Simulation summary

[PBEsol] Ca2TiSe4 (Cmmm): atomic volume = 26.5 A^3/atom